First-principles data

According to the Boltzmann equation for a metal (r2SCAN, scaled by Ziman's formula, with PBEsol's spin-orbit correction), hafnium gallium nitride (Hf₃GaN) [Cmcm] (spin-orbit: if heavy) has a phonon-limited resistivity at 77 K by Ziman's formula in r2SCAN, with any correction for spin-orbit coupling of 5.23 μΩ cm.

According to the Boltzmann equation for a metal (r2SCAN, scaled by Ziman's formula, with PBEsol's spin-orbit correction), intermetallic ThRh₂Zn [P4/mmm] (spin-orbit: if heavy) has a phonon-limited resistivity at 77 K by Ziman's formula in r2SCAN, with any correction for spin-orbit coupling of 5.88 μΩ cm.

At the the Boltzmann equation for a metal (r2SCAN, scaled by Ziman's formula, with PBEsol's spin-orbit correction) level, platinum telluride (PtTe) [R3̄m] (spin-orbit: if heavy) shows a phonon-limited resistivity at 77 K by Ziman's formula in r2SCAN, with any correction for spin-orbit coupling of 3.16 μΩ cm.

According to the Boltzmann equation for a metal (r2SCAN, scaled by Ziman's formula, with PBEsol's spin-orbit correction), intermetallic PdPt₂Be₆ [C222] (spin-orbit: if heavy) has a phonon-limited resistivity at 77 K by Ziman's formula in r2SCAN, with any correction for spin-orbit coupling of 2.13 μΩ cm.

At the the Boltzmann equation for a metal (r2SCAN, scaled by Ziman's formula, with PBEsol's spin-orbit correction) level, intermetallic HfTiCuAl₅ [Pmm2] (spin-orbit: if heavy) shows a phonon-limited resistivity at 77 K by Ziman's formula in r2SCAN, with any correction for spin-orbit coupling of 0.88 μΩ cm.

According to the Boltzmann equation for a metal (r2SCAN, scaled by Ziman's formula, with PBEsol's spin-orbit correction), intermetallic LaSnBi [Cmcm] (spin-orbit: if heavy) has a phonon-limited resistivity at 77 K by Ziman's formula in r2SCAN, with any correction for spin-orbit coupling of 7.84 μΩ cm.

According to the Boltzmann equation for a metal (r2SCAN, scaled by Ziman's formula, with PBEsol's spin-orbit correction), Ca3TlN [Pm-3m] (spin-orbit: if heavy) has a phonon-limited resistivity at 77 K by Ziman's formula in r2SCAN, with any correction for spin-orbit coupling of 9.04 μΩ cm.

At the the Boltzmann equation for a metal (r2SCAN, scaled by Ziman's formula, with PBEsol's spin-orbit correction) level, YTaB4 [P6/mmm] (spin-orbit: if heavy) shows a phonon-limited resistivity at 77 K by Ziman's formula in r2SCAN, with any correction for spin-orbit coupling of 0.69 μΩ cm.

According to the Boltzmann equation for a metal (r2SCAN, scaled by Ziman's formula, with PBEsol's spin-orbit correction), intermetallic Pt₃Zn₂Ga [Pmmm] (spin-orbit: if heavy) has a phonon-limited resistivity at 77 K by Ziman's formula in r2SCAN, with any correction for spin-orbit coupling of 1.41 μΩ cm.

According to the Boltzmann equation for a metal (r2SCAN, scaled by Ziman's formula, with PBEsol's spin-orbit correction), intermetallic HfNbMoGa₂ [Cmmm] (spin-orbit: if heavy) has a phonon-limited resistivity at 77 K by Ziman's formula in r2SCAN, with any correction for spin-orbit coupling of 2.88 μΩ cm.

According to the Boltzmann equation for a metal (r2SCAN, scaled by Ziman's formula, with PBEsol's spin-orbit correction), Hf₂CN [R3̄m] (spin-orbit: if heavy) has a phonon-limited resistivity at 77 K by Ziman's formula in r2SCAN, with any correction for spin-orbit coupling of 1.11 μΩ cm.

According to the Boltzmann equation for a metal (r2SCAN, scaled by Ziman's formula, with PBEsol's spin-orbit correction), hafnium titanium carbide (HfTiC₂) [R3̄m] has a phonon-limited resistivity at 77 K by Ziman's formula in r2SCAN, with any correction for spin-orbit coupling of 0.83 μΩ cm.

According to the Boltzmann equation for a metal (r2SCAN, scaled by Ziman's formula, with PBEsol's spin-orbit correction), hafnium tantalum antimonide (HfTaSb) [Pnma] (spin-orbit: if heavy) has a phonon-limited resistivity at 77 K by Ziman's formula in r2SCAN, with any correction for spin-orbit coupling of 13.60 μΩ cm.

According to the Boltzmann equation for a metal (r2SCAN, scaled by Ziman's formula, with PBEsol's spin-orbit correction), TaTc [Pm-3m] (spin-orbit: if heavy) has a phonon-limited resistivity at 77 K by Ziman's formula in r2SCAN, with any correction for spin-orbit coupling of 0.48 μΩ cm.

According to the Boltzmann equation for a metal (r2SCAN, scaled by Ziman's formula, with PBEsol's spin-orbit correction), intermetallic NbSn [P6/mmm] (spin-orbit: if heavy) has a phonon-limited resistivity at 77 K by Ziman's formula in r2SCAN, with any correction for spin-orbit coupling of 6.68 μΩ cm.

At the the Boltzmann equation for a metal (r2SCAN, scaled by Ziman's formula, with PBEsol's spin-orbit correction) level, Sc₂TeS [P6₃/mmc] (spin-orbit: if heavy) shows a phonon-limited resistivity at 77 K by Ziman's formula in r2SCAN, with any correction for spin-orbit coupling of 4.94 μΩ cm.

According to the Boltzmann equation for a metal (r2SCAN, scaled by Ziman's formula, with PBEsol's spin-orbit correction), Rh3InBi2 [P63/mcm] (spin-orbit: if heavy) has a phonon-limited resistivity at 77 K by Ziman's formula in r2SCAN, with any correction for spin-orbit coupling of 6.13 μΩ cm.

According to the Boltzmann equation for a metal (r2SCAN, scaled by Ziman's formula, with PBEsol's spin-orbit correction), yttrium hafnium tantalum boride (YHfTaB₆) [P6mm] (spin-orbit: if heavy) has a phonon-limited resistivity at 77 K by Ziman's formula in r2SCAN, with any correction for spin-orbit coupling of 0.87 μΩ cm.

According to the Boltzmann equation for a metal (r2SCAN, scaled by Ziman's formula, with PBEsol's spin-orbit correction), sodium gold oxide (Na₄Au₂O) [P4/nmm] (spin-orbit: if heavy) has a phonon-limited resistivity at 77 K by Ziman's formula in r2SCAN, with any correction for spin-orbit coupling of 2.27 μΩ cm.

According to the Boltzmann equation for a metal (r2SCAN, scaled by Ziman's formula, with PBEsol's spin-orbit correction), radium nitride (Ra₂N) [R3̄m] (spin-orbit: if heavy) has a phonon-limited resistivity at 77 K by Ziman's formula in r2SCAN, with any correction for spin-orbit coupling of 8.14 μΩ cm.

At the the Boltzmann equation for a metal (r2SCAN, scaled by Ziman's formula, with PBEsol's spin-orbit correction) level, scandium iridium antimonide (ScIrSb) [F4̄3m] (spin-orbit: if heavy) shows a phonon-limited resistivity at 77 K by Ziman's formula in r2SCAN, with any correction for spin-orbit coupling of 5.79 μΩ cm.

According to the Boltzmann equation for a metal (r2SCAN, scaled by Ziman's formula, with PBEsol's spin-orbit correction), Li2Lu2Y4N7 [R-3m] (spin-orbit: if heavy) has a phonon-limited resistivity at 77 K by Ziman's formula in r2SCAN, with any correction for spin-orbit coupling of 4.04 μΩ cm.

At the the Boltzmann equation for a metal (r2SCAN, scaled by Ziman's formula, with PBEsol's spin-orbit correction) level, 1T-PtTe₂ shows a phonon-limited resistivity at 77 K by Ziman's formula in r2SCAN, with any correction for spin-orbit coupling of 7.35 μΩ cm.

According to the Boltzmann equation for a metal (r2SCAN, scaled by Ziman's formula, with PBEsol's spin-orbit correction), Ta4C3 [R3m] has a phonon-limited resistivity at 77 K by Ziman's formula in r2SCAN, with any correction for spin-orbit coupling of 8.77 μΩ cm.